transition-state theory on optB88-vdW//r2SCAN+rVV10 predicts that the reaction TiI4 → TiI3* + I* on bare Cu(111) surface (0.88 nm² surface unit cell, gas-phase pressure of 10 Pa) (remark: r2SCAN+rVV10 missed its lab check on sticking probabilities; the product can fall back, so it assumes a further step that takes 1 s) has a log10(net TOF / s⁻¹) at 150 °C, without competing reactions of 1.2, a log10(net TOF / s⁻¹) at 250 °C, without competing reactions of 1.0, a log10(net TOF / s⁻¹) at 350 °C, without competing reactions of 0.9 and a log10(net TOF / s⁻¹) at 450 °C, without competing reactions of 0.8.
transition-state theory on r2SCAN+rVV10 gives Mo(CO)6 adsorbed on a full inhibitor layer of octylphosphonic acid (bound by OctPO3H2 → PC8H18O3* + ½ H2; 5.0 per nm²), less one molecule per cell, on clean TiN(100) surface (1.78 nm² surface unit cell, gas-phase pressure of 10 Pa) (remark: not checked against measurements; with estimated vibrations) a log10 θ<sub>mol</sub>,eq (fractional, non-reactive) at 250 °C of -7.7.
r2SCAN+rVV10 predicts that the reaction O-[C3H9Si]* + TiBr4 → O-TiBr3* + [C3H9Si]Br at a full inhibitor layer of (dimethylamino)trimethylsilane (bound by SiMe3(NMe2) + H* → SiC3H9* + C2H7N; 2.8 per nm²), less one molecule per cell, on a-SiO<sub>2</sub> with an OH site density of 4.1 sites/nm² (slab cell with a surface area of 1.45 nm²) (remark: one patch of a glass that a learned potential made; the slab has a lower form) has a Bader partial charge on the reacting O atom in the transition-state structure of -1.55 e, a Bader partial charge on the reacting Si atom in the transition-state structure of 2.82 e, a Bader partial charge on the reacting Ti atom in the transition-state structure of 2.04 e and a Bader partial charge on the reacting Br atom in the transition-state structure of -0.54 e.
optB88-vdW//r2SCAN+rVV10 predicts that the reaction Hf(NMe2)4 → HfC8H24N4(H)* (in which the surface's O-H bond parts, with what it took from the surface in brackets; Hf(NMe2)4 = tetrakis(dimethylamido)hafnium) at a full inhibitor layer of octylphosphonic acid (bound by OctPO3H2 + OH* → PC8H17O3* + H* + H2O; 5.0 per nm²), less one molecule per cell, on amorphous HfO2 with 6.7 OH per nm² (1.19 nm² cell) (remark: not checked against measurements; from a constrained structure, not a true saddle; one patch of a glass that a learned potential made; the reference layer relaxed to a lower form) has a TS energy relative to separated reactants of 2.68 eV and an energy barrier with respect to the adsorbed state of 3.74 eV.
r2SCAN+rVV10 gives the reaction MoOCl3* + H2 → MoHCl3(OH)* on amorphous WO<sub>3</sub> with a surface OH density of 4.1 per nm², a proxy for native tungsten oxide, with the product of O-H* + MoOCl<sub>4</sub> → O-MoOCl<sub>3</sub>* + HCl in place (slab cell with a surface area of 1.46 nm²) (remark: one patch of a glass that a learned potential made; the precursor's own reaction is doubtful) a Bader partial charge on the reacting Mo atom in the transition-state structure of 2.47 e and a Bader partial charge on the reacting O atom in the transition-state structure of -0.75 e.
transition-state theory on HSE06-D3(BJ)//r2SCAN+rVV10 predicts that the reaction Ru(acac)2(CO)2 → RuC12H14O6* (in which its C bonds to the surface's O; Ru(acac)2(CO)2 = bis(acetylacetonato)dicarbonylruthenium) on a-TiO<sub>2</sub> with an OH site density of 4.1 sites/nm² (1.46 nm² surface unit cell, gas-phase pressure of 10 Pa) (remark: r2SCAN+rVV10 missed its lab check on sticking probabilities; a lower, reacted state exists; one patch of a glass that a learned potential made; with estimated vibrations) has a log10 of the first-order rate constant for reaction of the adsorbed species, in s⁻¹, at 250 °C of 1.7.
transition-state theory on rev-vdW-DF2//r2SCAN+rVV10 predicts that MoCl5 adsorbed on a full inhibitor layer of butylphosphonic acid (bound by BuPO3H2 → PC4H10O3* + H*; 2.8 per nm²) on wurtzite-structure (B4) CoO(0001) with 5.7 bridging OH per nm², standing in for the native oxide of cobalt (1.40 nm² surface unit cell, gas-phase pressure of 10 Pa) (remark: not checked against measurements; this method nearly closes the oxide's gap; with estimated vibrations) has a log10 θ<sub>mol</sub>,eq (fractional, non-reactive) at 400 °C of -1.4.
transition-state theory on HSE06-D3(BJ)//r2SCAN+rVV10 gives the reaction N-[C6H12BO2]* + Hf(NMe2)4 → N-Hf(NMe2)3* + [C6H12BO2]NMe2 (Hf(NMe2)4 = tetrakis(dimethylamido)hafnium) at a full inhibitor layer of pinacolborane (bound by HBpin + H* → BC6H12O2* + H2; 1.7 per nm²), less one molecule per cell, on NH<sub>2</sub>/NH-terminated amorphous Si<sub>3</sub>N<sub>4</sub> (4.3 NH<sub>2</sub>/nm², 4.3 NH/nm²) (1.16 nm² surface unit cell, gas-phase pressure of 10 Pa) (remark: not checked against measurements; crowded by its periodic images; its edge-sharing tetrahedra may be unusually reactive; one patch of a glass that a learned potential made; the slab has a lower form; with estimated vibrations) a log10 of the first-order rate constant for reaction of the adsorbed species, in s⁻¹, at 250 °C of -11.8.
transition-state theory on HSE06-D3(BJ)//r2SCAN+rVV10 predicts that HfCl4 adsorbed on Si<sub>0.5</sub>Ge<sub>0.5</sub>(100) with Si–Ge dimers each carrying OH on the Si and H on the Ge, the OH alternating sides along the row (1.22 nm² surface unit cell, gas-phase pressure of 10 Pa) (remark: not checked against measurements; one random arrangement of the alloy) has a log10 θ<sub>mol</sub>,eq (fractional, non-reactive) at 250 °C of -1.0.
rev-vdW-DF2//r2SCAN+rVV10 gives the reaction RuO4 → RuO3* + O* at a full inhibitor layer of 1-octanethiol (bound by OctSH → C8H17S* + ½ H2; 5.7 per nm²), less one molecule per cell, on bare Ru(0001) surface (slab cell with a surface area of 1.57 nm²) (remark: not checked against measurements; from a constrained structure, not a true saddle; the reference layer relaxed to a lower form) a TS energy relative to separated reactants of -3.84 eV and a ΔE<sub>TS</sub>, inhibited minus uninhibited surface, each at its best site of 0.70 eV.
r2SCAN+rVV10 gives the reaction N-H* + SiMe3(NMe2) → N-SiMe3* + HNMe2 (SiMe3(NMe2) = (dimethylamino)trimethylsilane) on θ-TaN(0001) slab with a complete layer of NH sitting where the next N atoms would be (slab cell with a surface area of 0.89 nm²) (remark: not checked against measurements; a structure isn't fully relaxed) a ΔE, separated reactants → adsorbed products of -0.79 eV, a reaction energy between isolated reactants and isolated products of -0.33 eV and a desorption energy of the gaseous by-product of 0.46 eV.
r2SCAN+rVV10 predicts that the reaction Mo(cht)(CO)3 → Mo(cht)(CO)2* + CO* (Mo(cht)(CO)3 = tricarbonyl(cycloheptatriene)molybdenum) at a full inhibitor layer of pyridine (bound by pyridine → C5H4N* + ½ H2; 4.7 per nm²) on bare W(110) surface (slab cell with a surface area of 1.48 nm²) (remark: not checked against measurements; the inhibitors move aside, over an unknown barrier) has a ΔE, separated reactants → adsorbed products of -0.59 eV.